- Ge₅SiN₈ [F4̄3m], neutral nitrogen vacancy defect (next to 3 Ge and 1 Si), 28-atom cell, from the pure elements: GGA-PBE formation energy 3.02 eV
- zinc(II) sulfide (ZnS) [Cm], neutral sulfur vacancy defect (site 3 of 5), 30-atom cell, S-rich: GGA-PBEsol formation energy 3.65 eV
- ThCr₂Si₂ [I4/mmm], neutral hydrogen interstitial, 25-atom cell, from the pure elements: SevenNet-0 (machine-learned potential) formation energy -0.53 eV
- TiW₂B₆ [R3̄m], neutral antisite tungsten on the titanium sublattice, 36-atom cell, from the pure elements: PET-OMAD-S (machine-learned potential) formation energy 3.38 eV
- caustic soda (NaOH) [Pbcm], neutral lithium interstitial, 24-atom cell, from the pure elements: optB88-vdW (remark: doubtful: it includes the strain energy of another functional's geometry) formation energy 1.29 eV
- MgCdSe₂ [I4̄2d], neutral antisite magnesium on the cadmium sublattice, 32-atom cell, from the pure elements: GGA-PBE (remark: doubtful: it includes the strain energy of another functional's geometry) formation energy -1.31 eV
- rock-salt SrSe [Fm-3m], neutral Sr vacancy, 32-atom cell, Se-rich: GGA-PBE formation energy 2.51 eV
- PbCdSSe [R3m], neutral oxygen interstitial, 28-atom cell, from the pure elements: SevenNet-0 (machine-learned potential) formation energy -0.71 eV
- In₅As₂Sb₃ [Cm], neutral arsenic vacancy defect (site 1 of 2), 30-atom cell, from the pure elements: PET-OMat-S+D3(BJ) (machine-learned potential) formation energy 1.94 eV
- ZrSeTe [P-6m2], neutral Te-on-Se antisite, 24-atom cell, from the pure elements: GGA-PBE (remark: doubtful: it includes the strain energy of another functional's geometry) formation energy 0.73 eV
- PbCd₄S₅ [C2/m], neutral sulfur vacancy defect (next to 4 Cd and 2 Pb), 30-atom cell, from the pure elements: DFT-LDA (remark: doubtful: it includes the strain energy of another functional's geometry) formation energy 2.91 eV
- magnesium aluminum oxide spinel [Fd3̄m], neutral magnesium vacancy defect, 28-atom cell, from the pure elements: r²SCAN formation energy 9.28 eV
- Mg₃SbBi [P3m1], neutral oxygen interstitial, under -0.8% of biaxial strain in the (0001) plane, 45-atom cell, from the pure elements: GGA-PBEsol formation energy -3.24 eV
- TaMoC₂ [P6̄m2], neutral carbon vacancy defect, 36-atom cell, from the pure elements: GGA-PBEsol formation energy 1.32 eV
- lacunar spinel GaNb₄Se₈, neutral antisite gallium on the niobium sublattice, 26-atom cell, from the pure elements: DFT-LDA (remark: doubtful: it includes the strain energy of another functional's geometry) formation energy 1.32 eV
- Sb₄SeTe₅ [P1], neutral antimony vacancy defect (site 1 of 4), 30-atom cell, from the pure elements: PBE+D3(BJ) (remark: doubtful) formation energy 1.45 eV